Task: estimate the PBEsol result for Si: the Si(001) surface with 3 Cl added and 2 Si removed, structure ae0828.
Answer: total energy change from the initial state -0.16 eV

Q: What does r2SCAN give for Ru: the Ru(0001) surface with 4 Cl added, structure c27e5b?
A: The total energy change from the initial state is -2.97 eV.

Q: What does r2SCAN give for SiC: 4H-SiC with 1 B and 1 N added, and 1 C removed, structure 94beb5?
A: The total energy change from the initial state is -3.13 eV.

Q: What does PBEsol give for HfO2: the (−111) surface of monoclinic HfO2 with 3 O and 2 H added, structure 8cf37c?
A: The total energy change from the initial state is -1.40 eV.

Task: estimate the PBEsol result for ZrO2: monoclinic ZrO2 with 1 C, 1 N and 1 H added, and 1 O removed, structure 9867f0.
Answer: total energy change from the initial state -2.43 eV

Q: What does PBEsol give for SiO2: α-quartz with 1 Ge and 3 O added, and 1 Si removed, structure af07ec?
A: The total energy change from the initial state is -0.58 eV.

Task: estimate the PBEsol result for GaAs: GaAs with 3 As added, in charge state −1, structure 72ad05.
Answer: total energy change from the initial state -0.04 eV

Task: estimate the r2SCAN result for TiN: the TiN(001) surface with 2 Cl and 1 H added, and 1 Ti removed, structure f5feeb.
Answer: total energy change from the initial state -2.22 eV

Task: estimate the PBEsol result for GaN: GaN with 2 C added and 1 N removed, structure 3bdb6b.
Answer: total energy change from the initial state 0.47 eV